According to r2SCAN+rVV10, monoclinic Sr3In2As4 [C2/c, No. 15] has a cell volume per atom of 29 Å³ per atom.